The ligand transfer F* + SiF3Cl → Cl* + SiF4, which hands Cl to a top Zn atom (originally bonded to 4 F and 1 O) on fluorinated wurtzite ZnO(10-10) with 11.9 F/nm² (A = 1.34 nm² per surface cell) was studied in HSE06-D3(BJ)//r2SCAN+rVV10 (remark: r2SCAN+rVV10 missed its lab check on barriers; a higher saddle may lie on the way; other bonds change too; the saddle covers only a later part of the step; the saddle covers only part of the step; the saddle may be that of another motion; the surface is metastable, as it has a lower form), where its reverse barrier (from an intermediate) equals 0.96 eV. Within ωB97M-V//r2SCAN+rVV10, the ligand transfer F* + BCl3 → Cl* + BFCl2, which hands Cl to a top Sc atom (originally bonded to 5 F; already with 1 Cl in place of as many F) on 5-fold site on the ScF3(100) surface (A = 1.62 nm² per surface cell) (remark: not checked against measurements; other bonds change too; the product has a lower form) is found to have a reaction energy (from the separated reactants to the separated products) of 0.04 eV and a desorption energy of the gaseous product of 0.68 eV. Substitutional tungsten on the gallium site (WGa) in β-Ga2O3 in C2/m (charge +1, spin 1, on the Ga site with 6 O at a mean 2.00 Å, about C1 symmetry, nucleus: Ga with 4 O at 1.82 to 1.87 Å, 3.36 Å from the atom with the most spin) was studied in PBEsol on HSE06 geometries (remark: the isotropic part lacks core polarization), where its isotropic ⁶⁹Ga hyperfine coupling a equals 47.5 MHz and its axial ⁶⁹Ga hyperfine coupling b (A∥ = a + 2b) equals 1.72 MHz. Randomly placed Cl atoms on Si sites in RuSi in Pm-3m (6.1 per 100 lattice sites, or 12% of the Si sites, atoms at rest, averaged over directions) was studied in PBEsol + Kubo-Greenwood, where its residual resistivity equals 86.9 μΩ cm and its residual resistivity per defect concentration equals 14 μΩ cm per % of sites. A C atom (in CHO2; bonded to H and 2 O) of reacted HCOOH (split into CHO2 (on In) and H (on O)) on hydroxylated bixbyite In2O3(111), with 3.4 bridging OH per nm² (coverage 0.56 per nm²) was studied in r2SCAN on r2SCAN+rVV10 geometries (remark: other products may be lower), where its Bader charge of C (ground state) equals 1.68 e. Within r²SCAN, diffusion of the Si vacancy along the coincidence interface of tetragonal WSi2(110) with N-terminated TiN(111) (periodic interface cell with 4:9 surface cells, 0.2° between the lattices, TiN strain 1.2% × 0.4%) (remark: this method missed its lab check; an idealized interface) is found to have a migration barrier in the easiest direction minus the bulk's, plus the segregation energy of -0.27 eV. An O atom (bonded to 1 In and 3 Zn; 3.20 Å from the defect) at an O vacancy with one H 3.9 Å away (charge -1; as H on metal; the missing O was bonded to 1 Ga and 3 Zn; the metals nearest to the vacant site are Ga at 1.6 Å, Zn at 1.6 Å, Ga at 2.0 Å, Ga at 3.2 Å and Ga at 3.3 Å) in a-In–Ga–Zn–O with cation ratio In:Ga:Zn = 1:3:2 was studied in r²SCAN (remark: such values missed their lab check; a learned potential made the glass; it may ionize in a larger cell; metals trap two of the electrons, and in HSE06 such forms are almost never as stable as charge +1), where its quadrupole coupling C_Q of ¹⁷O equals -1.85 MHz and its field-gradient asymmetry η equals 0.50. Within rev-vdW-DF2, the band of the bend of GeH bonded to three Si (2 modes per cell) at the reacting site after the step SiH2Cl2(g) → SiHCl2* + H* (at neighbouring atoms of two dimers in one row (bare Ge and bare Ge)) on bare Si(001) slab with the (2×1) reconstruction (A_cell = 2.4 nm²) (remark: not checked against measurements; the product may have lower forms) is found to have an infrared intensity (per cell, field normal to the surface) of 0.0 km/mol. Within r2SCAN+rVV10, Zn,Mo-codoped polar orthorhombic ZrO2 (Pca2₁) with 3.12% Zn and 3.12% Mo on the cation sites (stress-free, one SQS (Zr30ZnMoO64), homogeneous switching, polar layers become spacers and spacers become polar) (remark: the band's highest image may be no saddle; another path to the same state is lower) is found to have a volume per cation site (at the transition state) of 36.83 Å³ and a calculated band gap (at the transition state) of 2.53 eV. The nitrogen–germanium complex (N_i–Ge_Al) in wurtzite AlN (charge -1, spin 1/2, about Cs symmetry, nucleus: N with 4 Al at 1.87 to 1.90 Å, 3.24 Å from the atom with the most spin) was studied in r2SCAN on HSE06 geometries (remark: this charge is never the stable one), where its quadrupole coupling eQVzz/h of ¹⁴N equals -0.17 MHz and its net spin on the atom (in its Voronoi cell) equals 0.029 electrons. The aluminum recoil atom in AlF3 (α-AlF3, CN = 6 (F), 176 atoms, 0 K, knock-on along the Miller–Bravais direction [0.3 0.7 -1 0.59], 9° from the closest bond, miss distance 0.3 Å to the F atom 1.8 Å in front) was studied in r2SCAN molecular dynamics, where its greatest kinetic energy of any other atom (after a recoil of 42.8 eV) equals 27.3 eV, its greatest kinetic energy of any other atom (after a recoil of 51.4 eV) equals 33.5 eV, its greatest kinetic energy of any other atom (after a recoil of 61.6 eV) equals 40.8 eV, its greatest kinetic energy of any other atom (after a recoil of 67.5 eV) equals 45.0 eV and its greatest kinetic energy of any other atom (after a recoil of 74 eV) equals 49.5 eV. An N atom (bonded to 2 C, and to Hf of the surface) of intact adsorbed pyridine on hydroxylated monoclinic HfO2(001), with 7.6 bridging OH per nm² (coverage 0.95 per nm²) was studied in PBEsol ΔSCF on r2SCAN+rVV10 geometries (remark: its lab check passed, but had no case like this), where its core-level N 1s binding energy (from the vacuum level of the adsorbate-free surface, calibrated to one measured line) equals 404.98 eV. Within HSE06, the nitrogen–fluorine complex (NO–FO) in B1 MgO (charge +1, spin 1/2, about C2 symmetry, nucleus: Mg with 5 O at 2.05 to 2.11 Å and 1 N at 2.17 Å, 2.17 Å from the atom with the most spin, mean of 2 alike) is found to have a quadrupole coupling eQVzz/h of ²⁵Mg of 2.14 MHz, a field-gradient asymmetry η of 0.24, a net spin on the atom (in its Voronoi cell) of 0.034 electrons, a net s spin on the atom (in its PAW sphere) of 0.002 electrons, a net p spin on the atom (in its PAW sphere) of 0.007 electrons and a net d spin on the atom (in its PAW sphere) of 0.005 electrons. Within DD-PBE0 on HSE06 geometries, the lithium–fluorine complex (LiGa–FN) in wurtzite GaN (charge +1, spin 1/2, about Cs symmetry, nucleus: F with 1 Li at 2.07 Å and 3 Ga at 2.13 to 2.26 Å, part of the defect, 3.42 Å from the atom with the most spin) is found to have an isotropic ¹⁹F hyperfine coupling a of -3.72 MHz, an axial ¹⁹F hyperfine coupling b (A∥ = a + 2b) of 3.56 MHz and a net spin on the atom (in its Voronoi cell) of 0.001 electrons. Within r²SCAN, an O atom (bonded to 3 In and 1 Zn at 1.89 to 2.27 Å) in a-InZnO (In:Zn = 2:1) (undefected host, quenched structure no. 7) (remark: such values missed their lab check; a learned potential made the glass) is found to have a quadrupole coupling C_Q of ¹⁷O of -2.20 MHz and a field-gradient asymmetry η of 0.61. fluorinated anatase-phase TiO2(001) with 4.7 nm⁻² terminal F, after adsorbing 3.1 nm⁻² of HF (A = 1.28 nm² per surface cell) was studied in r2SCAN+rVV10 (remark: a rebuilt layer, which a real surface needn't reach), where its mean Bader charge (added F bonded to 2 Ti) equals -0.72 e and its mean F-Ti bond length (added F bonded to 2 Ti) equals 1.963 Å. IrCl(CO)3(ads) on CO-precovered Ir(111) with a CO areal density of 5.8 × 10^14 cm⁻² (lateral cell area: 1.03 nm²) was studied in r2SCAN+rVV10//rev-vdW-DF2 (remark: the same calculation in rev-vdW-DF2 missed its lab check on clean surfaces; the layer rearranges into a higher form than its reference, and a lower one may exist), where its adsorption energy (negative if bound) equals -3.09 eV. the homogeneous gas-phase protolytic reaction between MoO2Cl2 and CH3CH2OH producing MoO2(CH3CH2O)Cl and HCl was studied in PW6B95-D3(BJ)//ωB97X-D3(BJ) (remark: the same calculation in ωB97M-V missed its lab check on activation energies), where its activation enthalpy at 298 K (from separated reactants, singlet path) equals 25.7 kJ/mol. An O atom (bonded to 3 In and 1 Zn; 3.96 Å from the defect) at an O vacancy (charge +2; the missing O was bonded to 3 In and 1 Ga; nearest metals In at 2.4 Å, In at 2.4 Å, In at 2.5 Å, Ga at 2.6 Å and Ga at 2.6 Å) in a-In–Ga–Zn–O with cation ratio In:Ga:Zn = 2:3:1 was studied in HSE06 on r2SCAN geometries (remark: such values missed their lab check; a learned potential made the glass; includes a lasting rearrangement of the glass), where its quadrupole coupling C_Q of ¹⁷O equals -1.61 MHz. A Ga atom (bonded to 5 O at 1.84 to 2.07 Å) in a-InGaO (In:Ga = 1:2) (undefected host, quenched structure no. 5) was studied in r²SCAN (remark: such values missed their lab check; a learned potential made the glass; the sign means little, as η is near 1), where its quadrupole coupling C_Q of ⁷¹Ga equals -15.3 MHz and its field-gradient asymmetry η equals 0.92. Within HSE06 on r2SCAN geometries, a Ga atom (bonded to 4 O at 1.81 to 1.86 Å) (the higher in coupling of 2 such) in a-InGaO (In:Ga = 1:5) (undefected host, quenched structure no. 8) (remark: such values missed their lab check; a learned potential made the glass) is found to have a quadrupole coupling C_Q of ⁷¹Ga of 23.0 MHz. Within r2SCAN+rVV10//rev-vdW-DF2, the fragmentation of surface-bound Si3H8 into surface-bound SiH3SiH2 and SiH3 on silicon-terminated NiSi2(111) with 15.6 predeposited silicon atoms per square nanometer (lateral cell area: 1.15 nm²) (remark: the same calculation in rev-vdW-DF2 missed its lab check on clean surfaces' barriers) is found to have an activation barrier from the adsorbed reactant of 1.09 eV, an energy of the transition state relative to the gas-phase reactant of 0.64 eV and an energy of the transition state less that on the clean surface, both relative to the gas of 0.28 eV. Within r²SCAN, an O atom (bonded to 1 Ga and 3 Zn; 3.30 Å from the defect) at an O vacancy holding two H (charge 0; as two H on metals; the missing O was bonded to 4 Zn; nearest metals Zn at 1.6 Å, Zn at 1.8 Å, Zn at 2.3 Å, Zn at 2.6 Å and Zn at 3.4 Å) in amorphous Ga-Zn oxide (Ga:Zn = 1:2) (remark: not checked against measurements; a learned potential made the glass; with the core hole its sign may differ) is found to have an initial-state O 1s binding-energy shift (relative to its element's mean in the defect-free film) of 0.03 eV and an initial-state O 1s binding-energy shift (relative to the same atom without the defect) of 0.56 eV. the aqueous cleavage of the Si-O bond of Si(OH)3-OGe(OH)3 (a cluster model of SiGe's oxide) by HF2⁻ with NH4⁺ (3 additional explicit water molecules, 1 M preassociated etchant, associative pathway) was studied in ωB97M-V/SMD//B3LYP-D4 (remark: this method missed its lab check), where its electronic energy of the product complex relative to the separated reactants equals -87.2 kJ/mol.